{"formula": "6H-SiC", "sg": "P63mc", "case": "+3% uniaxial strain parallel to [0001]", "xc": "PBEsol", "a [Å]": 3.076, "unit-cell parameter c [Å]": 15.60, "crystal density [g cm⁻³]": 3.124, "nearest-neighbor distance averaged over all atoms [Å]": 1.896, "smallest first-neighbour distance of carbon [Å]": 1.895, "distance from C to its farthest first-shell neighbor [Å]": 1.942, "experimental value": "unstrained SiC (6H, P63mc): density 3210 kg/m³ (300 K); unstrained SiC (hexagonal, P63mc): a = 3.086, c = 15.117 Å (300 K)"}
{"formula": "ordered Cd0.5Zn0.5Te", "sg": "P-4m2", "case": "+0.8% uniaxial strain parallel to [001]", "xc": "PBE", "a [Å]": 4.497, "unit-cell parameter c [Å]": 6.491, "crystal density [g cm⁻³]": 5.476, "nearest-neighbor distance averaged over all atoms [Å]": 2.737, "smallest first-neighbour distance of zinc [Å]": 2.700, "distance from Zn to its farthest first-shell neighbor [Å]": 2.700}
{"formula": "W3MoSi8", "sg": "C2/m", "xc": "PBEsol", "heat of formation [eV per atom]": -0.48}
{"formula": "ordered Ga1.5Al0.5O3", "sg": "Cm", "case": "-1% uniaxial strain parallel to [010]", "xc": "PBEsol", "atomic volume [Å3/atom]": 10.2}